Computed values

Task: estimate the rev-vdW-DF2 result for ZnHg3P8 (C2/m).
Answer: electronic density of states near the Fermi level (within about 0.4 eV) 0.186 states/eV per atom

Task: estimate the SG4 result for hexagonal ScAuAl (P-62c, #190) ((10-10) plane strained biaxially by +0.8%).
Answer: electronic density of states near the Fermi level (within about 0.4 eV) 0.465 states/eV per atom and mean biaxial stress (tension positive) 1.439 GPa

Task: estimate the PBEsol result for tetragonal Ru2NiCuAl2 (P4mm, #99) (+1% [100] uniaxial strain).
Answer: electronic density of states near the Fermi level (within about 0.4 eV) 0.854 states/eV per atom, E(ε) − E(0) 0.515 meV per atom and axial stress under uniaxial loading (tensile positive) 1.355 GPa

Task: estimate the r²SCAN result for hexagonal Pt3In2 (P63/mmc, #194) (-3% [1-100] uniaxial strain) (remark: doubtful).
Answer: electronic density of states near the Fermi level (within about 0.4 eV) 0.214 states/eV per atom

Task: estimate the LDA result for In4SbAs3Si4S4 (R3m).
Answer: electronic density of states near the Fermi level (within about 0.4 eV) 0.081 states/eV per atom

Q: What does r2SCAN-L give for monoclinic HfMoSn2S8 (C2/m, #12) ((001) plane strained biaxially by +0.8%)?
A: The electronic density of states near the Fermi level (within about 0.4 eV) is 0.459 states/eV per atom.

Q: What does PBEsol give for FePtNi14 (Amm2) (-1.5% biaxial strain in the (100) plane)?
A: The electronic density of states near the Fermi level (within about 0.4 eV) is 1.423 states/eV per atom, the electron spin polarization in an energy window around E_F is -57.99 %, the maximum site-projected spin moment is 2.707 Bohr magnetons, the E(ε) − E(0) is 7.225 meV per atom and the mean biaxial stress (tension positive) is -7.564 GPa.

Task: estimate the PBEsol result for rhombohedral MgCoNi3O8 (R-3m, #166) ((11-20) biaxial strain, ε_∥ = +3%, ε_⊥ = 0).
Answer: electronic density of states near the Fermi level (within about 0.4 eV) 0.697 states/eV per atom, E(ε) − E(0) 13.42 meV per atom and mean biaxial stress (tension positive) 6.715 GPa

Q: What does PBEsol give for NiPdIn2 (Pmm2) (+1% biaxial strain in the (001) plane, other dimensions held)?
A: The electronic density of states near the Fermi level (within about 0.4 eV) is 0.430 states/eV per atom, the E(ε) − E(0) is 3.009 meV per atom and the mean biaxial stress (tension positive) is 2.866 GPa.

Task: estimate the r²SCAN result for tetragonal Ca3RuFe2O9 (P4/mmm, #123) (at the lattice parameters of Sr3RuFe2O9).
Answer: electronic density of states near the Fermi level (within about 0.4 eV) 0.202 states/eV per atom, electron spin polarization in an energy window around E_F 2.05 % and maximum site-projected spin moment 3.558 Bohr magnetons

Task: estimate the PBEsol+SOC result for PuRu2Si2 (Fmmm) (+1.2% biaxial strain in the (001) plane) (remark: not the ground state).
Answer: electronic density of states near the Fermi level (within about 0.4 eV) 1.456 states/eV per atom, maximum site-projected spin moment 4.390 Bohr magnetons and magnitude of the largest atomic orbital magnetic moment 2.727 Bohr magnetons

Task: estimate the HSE06 result for monoclinic Ca3LaRh4Sn8 (Cm, #8) (at a pressure of 2 GPa).
Answer: electronic density of states near the Fermi level (within about 0.4 eV) 0.290 states/eV per atom

Q: What does PBEsol give for HfTiRh6In4 (Amm2) (+1% biaxial strain in the (001) plane)?
A: The electronic density of states near the Fermi level (within about 0.4 eV) is 0.462 states/eV per atom, the E(ε) − E(0) is 2.044 meV per atom and the mean biaxial stress (tension positive) is 2.217 GPa.

Task: estimate the PBEsol result for triclinic Nb9S8 (P1, #1).
Answer: electronic density of states near the Fermi level (within about 0.4 eV) 0.449 states/eV per atom

Q: What does PBEsol give for orthorhombic Co6GaAl5 (Cmmm, #65)?
A: The electronic density of states near the Fermi level (within about 0.4 eV) is 0.518 states/eV per atom.

Q: What does r²SCAN give for monoclinic Sn2Cu5S7 (C2, #5) ((100) biaxial strain, ε_∥ = +2.4%, ε_⊥ = 0)?
A: The electronic density of states near the Fermi level (within about 0.4 eV) is 0.418 states/eV per atom, the E(ε) − E(0) is 10.76 meV per atom and the mean biaxial stress (tension positive) is 3.699 GPa.

Q: What does rMS-RPBEl give for Nb5Ir7 (Pmm2)?
A: The electronic density of states near the Fermi level (within about 0.4 eV) is 0.801 states/eV per atom.

Task: estimate the HSE06 result for ZrTiWTe6 (P312).
Answer: electronic density of states near the Fermi level (within about 0.4 eV) 0.442 states/eV per atom

Task: estimate the r2SCAN+D3(BJ) result for NbS2 (P63/mmc) (started as P63/mmc).
Answer: electronic density of states near the Fermi level (within about 0.4 eV) 0.575 states/eV per atom, isotropic shear modulus μ (Hill approximation) 35.65 GPa, Young's modulus (Voigt–Reuss–Hill average) 87.05 GPa, elastic stiffness constant C11 182.7 GPa, elastic stiffness constant C12 53.60 GPa and elastic stiffness constant C13 10.11 GPa

Q: What does rMS-RPBEl give for monoclinic Cu3AsS4 (Pc, #7)?
A: The electronic density of states near the Fermi level (within about 0.4 eV) is 0.614 states/eV per atom.

Task: estimate the LDA result for trigonal ordered LiGaSe1.75Te0.25 (P3m1, #156).
Answer: electronic density of states near the Fermi level (within about 0.4 eV) 0.362 states/eV per atom

Task: estimate the r²SCAN result for La2CuO4 (Cmce).
Answer: electronic density of states near the Fermi level (within about 0.4 eV) 0.142 states/eV per atom

Q: What does HSE06 give for tetragonal BaSrCaFeO6 (P42/mmc, #131) (remark: doubtful: the run may have ended in a false, metastable or unconverged electronic or spin state)?
A: The electronic density of states near the Fermi level (within about 0.4 eV) is 0.218 states/eV per atom and the electron spin polarization in an energy window around E_F is -93.42 %.

Q: What does PBEsol give for trigonal Pd9Pb2Ge (P-3m1, #164) (at the lattice parameters of Pd9SnPb2)?
A: The electronic density of states near the Fermi level (within about 0.4 eV) is 0.454 states/eV per atom.